First-principles data

* VPd3Au12 (P4/mmm), neutral Pd-on-Au antisite (site 2 of 5), 32-atom cell: DFT (PBEsol) (remark: doubtful: the average over energy may be far from the value at the Fermi level itself, and can even change the other way) density of states within about 0.4 eV of the Fermi energy 0.566 states/eV per atom
* Zr4GaSnC2 (P-6m2), neutral Sn-on-Ga antisite, 32-atom cell: r2SCAN meta-GGA density of states within about 0.4 eV of the Fermi energy 0.309 states/eV per atom
* Sr9CaSi6 (No. 12): GAM density of states within about 0.4 eV of the Fermi energy 0.682 states/eV per atom
* Hf2ZnSi (No. 2), Ni_Si, 1/8 substitution: r2SCAN meta-GGA density of states within about 0.4 eV of the Fermi energy 0.605 states/eV per atom
* Sn4Ge5Si7 (Cm): HSE12 density of states within about 0.4 eV of the Fermi energy 0.013 states/eV per atom
* Ta3MoSi2C6 (P3m1): vdW-DF-cx density of states within about 0.4 eV of the Fermi energy 0.390 states/eV per atom
* Ti2S3 (titanium(III) sulfide) (No. 148), Sb_S, 1/18 substitution: GFN1-xTB (tight binding) density of states within about 0.4 eV of the Fermi energy 2.603 states/eV per atom
* Sr2Au6Zn3 (No. 167), V_Zn^0, supercell of 44 atoms: vdW-DF-C09 density of states within about 0.4 eV of the Fermi energy 0.339 states/eV per atom
* KNi2Sb2P2 (Immm): DFT (PBEsol) density of states within about 0.4 eV of the Fermi energy 0.431 states/eV per atom
* Mg2Al3B10 (No. 191): vdW-DF density of states within about 0.4 eV of the Fermi energy 0.100 states/eV per atom
* Cu3Au-type Pt3Sn, In_Pt, 1/24 substitution: r2SCAN+SOC density of states within about 0.4 eV of the Fermi energy 0.348 states/eV per atom
* MgZr2Sn (No. 139), Mg_Zr^0, supercell of 36 atoms: DFT (PBEsol) density of states within about 0.4 eV of the Fermi energy 0.682 states/eV per atom